DFT results

Crystal  Space group  Theory  Result
MgNiAgIn  F$\bar{4}$3m, cubic  DFT (PBEsol)  elastic constant C44 62.06 GPa; Drude plasma energy (mean over directions) 7.045 eV; resistivity times mean free path, ρλ (mean over directions) 8.975 10⁻¹⁶ Ω m²; Poisson's ratio (Hill average) 0.355
MgScZnNi  F-43m  HISS  elastic constant C44 57.06 GPa; Poisson's ratio (Hill average) 0.288; longitudinal speed of sound in a polycrystal 5.380 km/s; transverse speed of sound in a polycrystal 2.936 km/s; elastic Debye temperature 385.3 K
Mg$_{4}$HfAg  P4/mmm, tetragonal  PET-MAD-S 1.6 (machine-learned potential)  elastic constant C44 54.57 GPa; Poisson's ratio (Hill average) 0.306; longitudinal speed of sound in a polycrystal 4.044 km/s; transverse speed of sound in a polycrystal 2.138 km/s; elastic Debye temperature 259.7 K
Ca$_{2}$LaY  P4mm, tetragonal  PET-OMat-S (machine-learned potential)  elastic constant C44 15.00 GPa; Poisson's ratio (Hill average) 0.290; longitudinal speed of sound in a polycrystal 3.288 km/s; transverse speed of sound in a polycrystal 1.788 km/s; elastic Debye temperature 176.2 K
NbMoRu  P4/nmm, tetragonal  SevenNet-l3i5 (machine-learned potential)  elastic constant C44 49.77 GPa; Poisson's ratio (Hill average) 0.412; longitudinal speed of sound in a polycrystal 5.272 km/s; transverse speed of sound in a polycrystal 2.044 km/s; elastic Debye temperature 272.7 K
W4Cr  I4/m  SevenNet-l3i5 (machine-learned potential)  elastic constant C44 75.06 GPa; Poisson's ratio (Hill average) 0.391; longitudinal speed of sound in a polycrystal 4.569 km/s; transverse speed of sound in a polycrystal 1.931 km/s; elastic Debye temperature 261.1 K
Al6N2PAs3  P3m1  MACE-MPA-0 (machine-learned potential)  elastic constant C44 32.69 GPa; Poisson's ratio (Hill average) 0.355; Vickers hardness (empirical estimate) 4.434 GPa; longitudinal speed of sound in a polycrystal 6.215 km/s; transverse speed of sound in a polycrystal 2.945 km/s; elastic Debye temperature 374.9 K
ScAgCuGa  F$\bar{4}$3m, cubic  hybrid DFT (HSE06)  elastic constant C44 51.12 GPa; Poisson's ratio (Hill average) 0.372
FePt$_{2}$Cd  P4/mmm, tetragonal  PET-OMat-S (machine-learned potential)  elastic constant C44 65.12 GPa; Poisson's ratio (Hill average) 0.338; longitudinal speed of sound in a polycrystal 3.948 km/s; transverse speed of sound in a polycrystal 1.951 km/s; elastic Debye temperature 259.8 K
BaSrAuP  F$\bar{4}$3m, cubic  DFT (PBEsol)  elastic constant C44 20.40 GPa; Poisson's ratio (Hill average) 0.270; longitudinal speed of sound in a polycrystal 3.435 km/s; transverse speed of sound in a polycrystal 1.927 km/s; elastic Debye temperature 212.0 K
NiZn$_{2}$Al$_{6}$  P$\bar{6}$2m, hexagonal  MACE-MPA-0 (machine-learned potential)  elastic constant C44 29.92 GPa; Poisson's ratio (Hill average) 0.352; longitudinal speed of sound in a polycrystal 5.115 km/s; transverse speed of sound in a polycrystal 2.447 km/s; elastic Debye temperature 330.3 K
LiTiRuBi  F$\bar{4}$3m, cubic  DFT (PBEsol)  elastic constant C44 55.58 GPa; Poisson's ratio (Hill average) 0.346; longitudinal speed of sound in a polycrystal 4.545 km/s; transverse speed of sound in a polycrystal 2.205 km/s; elastic Debye temperature 293.3 K
Ti$_{2}$SiSn  I$\bar{4}$m2, tetragonal  PET-OMat-S (machine-learned potential)  elastic constant C44 51.78 GPa; Poisson's ratio (Hill average) 0.308; longitudinal speed of sound in a polycrystal 5.643 km/s; transverse speed of sound in a polycrystal 2.971 km/s; elastic Debye temperature 383.7 K
ScV$_{2}$B$_{6}$  P6/mmm, hexagonal  PET-OMat-S (machine-learned potential)  elastic constant C44 219.1 GPa; Poisson's ratio (Hill average) 0.151; longitudinal speed of sound in a polycrystal 10.81 km/s; transverse speed of sound in a polycrystal 6.933 km/s; elastic Debye temperature 1112 K
Be$_{4}$CdTe$_{5}$  I$\bar{4}$m2, tetragonal  PET-OMat-S (machine-learned potential)  elastic constant C44 36.35 GPa; Poisson's ratio (Hill average) 0.251; longitudinal speed of sound in a polycrystal 4.168 km/s; transverse speed of sound in a polycrystal 2.404 km/s; elastic Debye temperature 271.4 K
Ag$_{4}$SrP$_{2}$  R$\bar{3}$m, rhombohedral  HISS  elastic constant C44 25.71 GPa; Poisson's ratio (Hill average) 0.320; longitudinal speed of sound in a polycrystal 3.983 km/s; transverse speed of sound in a polycrystal 2.050 km/s; elastic Debye temperature 252.1 K